Computed values

C2H12Cl2N8O10Sr (P-1) by r²SCAN+rVV10 => electron density of states mass 0.76 m_e, effective density of conduction states at 300 K 1.7e+19 per cm³, distance to the next conduction band 0.55 eV, hole density of states mass 21 m_e, effective density of valence states at 300 K 2.4e+21 per cm³, distance to the next valence band 0.00 eV
Ba2YMnS5 (Cmc21) by r²SCAN+rVV10 => energy above hull 57 meV/atom, cohesive energy 5.09 eV/atom, density 4.13 g/cm³
Mg$_{14}$CuBi (P-6m2, No. 187) by r²SCAN => field gradient Vzz (Bi) 18.1 ×10²¹ V/m², field gradient's asymmetry (Bi) 0.00, quadrupole coupling size (Bi) 184 MHz, highest NQR line (Bi) 30.7 MHz
C$_{5}$H$_{8}$N$_{2}$O (P-1, No. 2) by r²SCAN+rVV10 => nearest neighbours (H–N) 1.01 Å, nearest neighbours (C–H) 1.09 Å, nearest neighbours (C–N) 1.15 Å, nearest neighbours (C–O) 1.23 Å, nearest neighbours (C–C) 1.46 Å
beta-ditin pyrophosphate by HSE => computed least direct gap 4.22 eV, computed band gap with spin-orbit coupling 4.04 eV, computed least direct gap with spin-orbit coupling 4.20 eV
LiTl2AgTe2 (Ibam) by r²SCAN+rVV10 => distance to the next valence band 0.04 eV
PdAu$_{5}$Ga$_{4}$ (C2/m, No. 12) by r²SCAN => computed band gap 0.0 eV
Y$_{2}$CuAu (P2$_{1}$/m, No. 11) by r²SCAN => absorption of a small sphere in water (400 to 700 nm) 30 μm²/μm³, absorption of a small sphere in water (700 to 1350 nm) 5.4 μm²/μm³